Simulation summary

formula, space group, system, functional, remark, result
La2Si2O7 with an amorphous structure, -, "one He atom, at one cell's bottleneck, in a ring of 3 La, 1 Si and 4 O atoms, centred 1.54 Å from the nearest atom of the undisturbed glass, closest contact He to O 2.30 Å", r2SCAN on r2SCAN+rVV10 geometries, not checked against measurements; a learned potential made the glass; bonds of the glass change, "activation energy for permeation, from the gas phase to the top of the easiest path through the glass 0.96 eV; diffusion barrier (highest point on the lowest-barrier path through the glass, relative to the lowest-energy site) 0.95 eV"
cubic diindium trioxide, -, "vacancy–W defect pair (Vac_In–W_In), charge +1, spin 1/2, on the In site with 6 O at a mean 2.18 Å and the In site with 6 O at a mean 2.19 Å, about C1 symmetry, nucleus: In with 6 O at 2.10 to 2.27 Å, 2.22 Å from the atom with the most spin", r2SCAN on HSE06 geometries, this charge is never the stable one; the isotropic part lacks core polarization, isotropic part of the ¹¹⁵In hyperfine interaction -80.3 MHz; b(¹¹⁵In) (A∥ = a + 2b) -2.74 MHz
near-interface O vacancy with 2 N substituting for 2 adjacent O in model 2 of a-SiO2 on a-InGaZnO4, -, "depth in a-InGaZnO4 = 0.5 Å, relative to interface 2", DFT-HSE06, one site in one model; involves a charge at which two N have bonded as N2 or its anion; the defect moves or rebonds away from this site, "net magnetic moment (spin only) in charge state +5 1 μB; largest atomic Hirshfeld spin population, on N, charge state +5 0.49 μB"
"aq. HO2⁻ oxidation of SiH2(SiH3)-SiH3 (Si-Si bond, Si cluster model)", -, "6 additional explicit water molecules, 1 M etchant, stepwise oxidation", LC-ωPBE-D3(BJ)/SMD//B3LYP-D4, this method missed its lab check, "ΔG of the reactant complex vs. separated reactants (25 °C) 38.0 kJ mol⁻¹; relative Gibbs energy of TS1 (Si-O formation, 25 °C, separated reactants taken as zero) 42.0 kJ mol⁻¹; relative Gibbs energy of the intermediate (bond unbroken, 25 °C, separated reactants = 0) 32.9 kJ mol⁻¹; Gibbs free energy of TS2 (Si–O bond formation, Si–Si and O–O bond cleavage) relative to the separated reactants at 25 °C 87.1 kJ mol⁻¹; free energy of the product complex with respect to the isolated reactants at 25 °C -477.6 kJ mol⁻¹"
a bilayer of GaSe-type GaInSe2 (Se-In-Ga-Se from the bottom) on GaSe-type GaInSe2 (Se-Ga-In-Se from the bottom) sliding from AbbA BaaB to AbbA CbbC stacking, -, "sites lettered from the bottom, anions in capitals", rev-vdW-DF2, not checked against measurements; sensitive to the choice of valence shells, interlayer binding energy (in AbbA CbbC stacking) 15.99 meV/Å²; ΔE_slide from AbbA CbbC stacking 16.23 meV per unit cell; sliding barrier per area (out of AbbA CbbC stacking) 1.230 meV/Å²; E_barrier for interlayer sliding out of AbbA BaaB stacking 14.54 meV per unit cell; peak interlayer shear stress (out of AbbA CbbC stacking) 282 MPa
van der Waals bilayer of monolayer GaSe-type AlTe on polar monolayer α-In2Se3-type In2S3, -, "1×1 on 1×1 supercell, polar layer strained to match, its dipole pointing toward the GaSe-type AlTe on its fourfold side", rev-vdW-DF2, not checked against measurements, electrostatic potential step ΔV (upper minus lower vacuum) 1.571 V
cubic elemental tantalum (Ta), "Im-3m, No. 229", "substitutional Ag (Ta site) at the 1/2⟨111⟩ dislocation of edge character, b = 1/2⟨111⟩, line direction ⟨112⟩, slip plane (110), defect spacing of 8.0 Å along the line", DFT-PBEsol, the same calculation in r2SCAN missed its lab check, "E_b to the dislocation, positive if attractive 0.17 eV"
"wz-Al0.75Sc0.25N containing substitutional C and O at anion-site fractions of 2.08% and 2.08%, respectively", -, "unstressed, one Al36Sc12CN46O SQS, uniform polarity inversion across the flat-layer hexagonal state", DFT-r2SCAN, the same calculation in r2SCAN+rVV10 missed its lab check; real films switch at far lower fields, "intrinsic coercive field from the maximum slope of the switching path, forward 17.4 MV/cm; backward intrinsic coercive field (maximum-slope estimate from the switching path) 16.9 MV/cm"
amorphous oxide with a metal composition of In:Ga:Zn = 1:3:6, -, "O atom (bonded to 1 Ga and 3 Zn at 1.86 to 2.03 Å), pristine, quenched model 6", DFT-r2SCAN, such values missed their lab check; a learned potential made the glass, nuclear quadrupole coupling constant C_Q of ¹⁷O 2.94 MHz; asymmetry parameter of the nuclear quadrupole interaction 0.69
sapphire (aluminum(III) oxide), -, "Y–Y defect pair (Y_Al–Y_Al), charge +2, spin 1, about C1 symmetry, nucleus: O with 3 Al at 1.85 to 1.90 Å and 1 Y at 2.15 Å, 2.28 Å from the atom with the most spin", DFT-HSE06, -, net p-electron spin within the atom's projector augmented-wave sphere 0.133 electrons
combined attack of HF(aq) and H3O⁺(aq) that cleaves the Si–N bond in silicon nitride modeled as the cluster Si(NH2)2(OH)-NH2, -, "extra explicit H2O: 3, etchant: 1 mol/L, preassociated, mechanism: associative, path: alternative to lowest found", DLPNO-CCSD(T)/CBS//B3LYP-D4 plus ωB97M-V/SMD solvation, this method missed its lab check; ωB97M-V's Si-N barriers are far below those from measured etch rates, Gibbs free energy barrier at 25 °C (largest rise from the reactants or any preceding minimum) 39.6 kJ mol⁻¹
reaction Rh(EtCp)(CO)2* → Rh(CO)2* + (EtCp)* on Rh(111) precovered with 5.7 NH per nm², -, lateral cell area: 1.57 nm², harmonic transition-state theory on optB88-vdW//rev-vdW-DF2, "the same calculation in rev-vdW-DF2 missed its lab check on clean surfaces' barriers; DFT didn't follow the whole path; may be too fast, as any rise to the separated fragments isn't counted", "lg(k_fwd/s⁻¹) at 200 °C -3.2; lg(k_fwd/s⁻¹) at 300 °C -0.4; lg(k_fwd/s⁻¹) at 400 °C 1.5; log10 of the reactive sticking coefficient at 300 °C, neglecting site blocking by the layer 0.0"
the aqueous oxidation of the Si-Si bond of SiH2-SiH2 in the ring SiH2(SiH2)4 (a cluster model of amorphous silicon) by peracetic acid, -, "3 further explicit waters, etchant at 1 mol/L, multistep oxidation", LC-ωPBE-D3(BJ)/SMD//B3LYP-D4, this method missed its lab check; the change with temperature is unreliable, log10 of the Eyring rate constant per bond (s⁻¹) at 80 °C and 1 M etchant -6.7
amorphous SiO2 with 4.1 OH per nm², -, "F atom (in a molecule with no bond to the surface; bonded to Cl; accepting an H bond from O; one of 2 alike) of intact adsorbed ClF3, coverage 0.69 per nm²", r2SCAN ΔSCF on r2SCAN+rVV10 geometries, "not checked against measurements; one small patch, and a learned potential made the glass; the surface is metastable, as it has a lower form", "ΔBE F 1s vs. gaseous ClF3 reference (F bonded to Cl, r(F–Cl) 1.71 Å) -1.39 eV; initial-state part of the F 1s shift (relative to F bonded to Cl in gaseous ClF3, F-Cl 1.71 Å) -0.16 eV; final-state (screening) part of the F 1s shift (relative to F bonded to Cl in gaseous ClF3, F-Cl 1.71 Å) -1.23 eV"
zinc blende GaN with Li on 16.7% of the cation sites and Nb on 16.7% of the cation sites, -, "stress-free, one quasi-random Ga32Li8Nb8N48 cell", r2SCAN+rVV10, the same calculation in HSE06 missed its lab check, calculated bandgap energy (counting any defect levels) 1.1 eV
aqueous 1:1 reaction between [Ge(C2O4)(OH)4]²⁻ and neutral C2H2O4 yielding [Ge(C2O4)2(OH)2]²⁻ with loss of 2 H2O, -, "ligand, in any protonation state: oxalate", ωB97M-V/SMD//B3LYP-D4 with no outer waters, "not checked against measurements, and ωB97M-V/SMD's mean absolute error on binding constants is 9.3 log units", log K_eq at 25 °C 17.0; Δ_rG° at 25 °C -97.0 kJ mol⁻¹
C2H4 adsorbate on the RhAl(110) slab with mixed Al–Rh termination and a pre-existing adlayer of 4.0 Al(CH3) units per nm², -, lateral cell area: 1.01 nm², rev-vdW-DF2, the layer rearranges into a lower form than its reference, net Bader charge of the adsorbate -0.22 e; ΔΦ_ads -0.19 eV; highest harmonic vibrational frequency of the adsorbate 3080 cm⁻¹
amorphous As2Se3, -, "reaction As-Se + HCl → As-Cl + H-Se of one molecule with one As-Se bond, at the bond with the lowest transition state found", r2SCAN on r2SCAN+rVV10 geometries, "barely checked against measurements; a learned potential made the glass; probably about 0.2 eV too low, to judge by coupled cluster on molecules; the attacked bond doesn't fully break", ΔE‡ relative to the molecule's lowest minimum beside the bond 0.67 eV
Co in the symmetric tilt Σ3(111)/[1-10] GB of fcc Ir, -, one segregated atom for every 0.77 nm² of boundary, DFT-PBEsol, only its sign in r2SCAN was checked against measurements, "free-surface minus interface segregation energy per solute atom (Rice-Wang, negative = embrittling), with the solute at its as-cleaved surface site 0.23 eV"
monoclinic gallium sesquioxide, -, "vacancy–Mg defect pair (Vac_Ga–Mg_Ga), first Ga site 4-coordinate by O, mean 1.84 Å, second Ga site 6-coordinate by O, mean 2.00 Å, spin-only moments 2 μB (charge -2) and 1 μB (charge -3), charge -2 in a higher-lying local minimum", DD-r2SCAN, the pair isn't bound at some charges; an unsure charge correction; its two charges lie on unlike sites; such values missed their lab check, emission linewidth at 0 K for electron capture by the -2 charge state 0.65 eV
Cl/InP(110) with 2.7 Cl atoms nm⁻² adsorbed on the originally clean surface, -, A = 1.47 nm² per surface cell, r2SCAN+rVV10, "a rebuilt layer, which a real surface needn't reach; this method missed its lab check on level shifts", "vacuum level shift relative to the unmodified surface, referenced to the electrostatic potential deep in the slab 1.01 eV"
"acidic Si–O hydrolysis (cluster: Si(OH)2F-OSi(OH)3, model for: SiO2, etchant: aq. H3O⁺)", -, "etchant 1 mol dm⁻³, 1 additional explicit solvent water, associative mechanism", ωB97M-V/SMD//B3LYP-D4, this method missed its lab check; the change with temperature is unreliable; with so few waters the barrier may be far off, Gibbs free energy barrier at 80 °C (largest rise from the reactants or any preceding minimum) 99.4 kJ mol⁻¹; log10 of the Eyring rate constant per bond (s⁻¹) at 80 °C and 1 M etchant -1.8; Gibbs free energy barrier at 160 °C (largest rise from the reactants or any preceding minimum) 114.7 kJ mol⁻¹; log10 of the Eyring rate constant per bond (s⁻¹) at 160 °C and 1 M etchant -0.9
"XeF2/hydroxylated m-HfO2(001), bridging OH density 7.6 nm⁻²", -, "molecular adsorption, coverage 0.95 nm⁻²", RPBE-D3//r2SCAN+rVV10, "not checked against measurements; at best metastable, as a reacted form is lower in r2SCAN+rVV10", E_ad (negative values indicate attraction to the surface) -0.52 eV
CH3CHCH2 adsorbed on the (100) facet of NiAl with Al as the terminating layer, -, -, rev-vdW-DF2, -, smallest bond length between C of the adsorbate and Al of the surface 2.02 Å; longest carbon-hydrogen bond length in the adsorbate 1.11 Å; longest C–C bond in the adsorbed species 1.55 Å
reaction Al(CH3)2Cl* → Al(CH3)Cl* + CH3* on Al-terminated γ-TiAl(110) precovered with 7.3 Br per nm², -, lateral cell area: 1.37 nm², rev-vdW-DF2, "the layer has a lower arrangement that the search missed; the barrier may be too high, as the path starts above the reactants' lowest state; the surface itself rearranges; may include a further rebuilding of the surface", "Al-C bond length in the transition state (breaking bond) 2.49 Å; abs(ν_imag) at the TS, rigid slab 100 cm⁻¹; Bader charge on the adsorbate in the transition state (net) -0.06 e; ZPE(TS) − ZPE(reactant state) -0.01 eV"
amorphous gallium zinc oxide with an atomic Ga:Zn ratio of 5:1, -, "O atom (bonded to 2 Ga and 1 Zn; 2.73 Å from the defect) at interstitial H (charge -1; as H on metal; nearest metals Zn at 1.6 Å, Ga at 1.8 Å, Ga at 2.7 Å, Ga at 2.8 Å and Ga at 2.8 Å)", HSE06 on r2SCAN geometries, such values missed their lab check; a learned potential made the glass; usually not the lowest form at this charge, nuclear quadrupole coupling constant C_Q of ¹⁷O 5.95 MHz
Cu(P(CH3)3)Cp adsorbed on Cu(111), -, -, rev-vdW-DF2, this method missed its lab check, formation energy (against Cu(P(CH3)3)Cp(g)) -1.71 eV
rhombohedral barium metatitanate, "R3m, No. 160", Sr at the Ti position (Sr_Ti), DD-RSH-CAM, -, "off-center distance of the Sr dopant, charge state 0 0.25 Å"
Mo(110) (clean), -, "band of the antisymmetric C-H stretch of CH3 bonded to O (2 modes per cell) at the reacting site before the step OMe* → H2C=O* + H* (earlier: OMe is adsorbed alone), A_cell = 1.1 nm²", r2SCAN+rVV10, -, mean internuclear distance r of the bonds taking part in the stretch 1.093 Å; Cartesian harmonic force constant k coupling the two atoms along their bond 30.0 eV/Å²
AlN(0001) surface with NH2 on 75 % of the outermost Al atoms and NH3 on the remaining 25 %, -, "one impact of a neutral 50 eV Ar atom, incident along the normal, on a line that passes 0.88 Å from H 0.5 Å above the top and 0.77 Å from H 0.3 Å above the top, slab at 0 K, at the moment of the greatest force on the projectile", PBEsol on r2SCAN geometries, "not checked against measurements; one trajectory, not a mean", E_pot relative to the resting slab plus the isolated projectile 12.82 eV
alpha-quartz GeO2, P3121, "P on Ge's site next to a vacancy of Ge, charge -1, atom: Ge with 5 O at 1.77 to 1.94 Å, 3.1 Å from the defect", DFT-r2SCAN, -, ground-state Bader charge of Ge 2.56 e; defect-induced change in the Bader charge on germanium 0.04 e
cubic ScAl, "Pm-3m, No. 221", "unsupported Ø 1.08 nm nanowire with [100] axial orientation, made, 16-atom Al8Sc8 repeat unit, axial transport at 300 K", RPBE on rescaled r2SCAN geometries, "not checked against measurements; functionals differ widely on its moments; its moments gain little, and may vanish with more k-points", ballistic conductance G with a rigid -0.2 eV shift of the Fermi level 9.00 G₀; ballistic conductance G with a rigid -0.1 eV shift of the Fermi level 6.43 G₀; ballistic conductance G with a rigid +0.1 eV shift of the Fermi level 9.22 G₀; ballistic conductance G with a rigid +0.2 eV shift of the Fermi level 7.77 G₀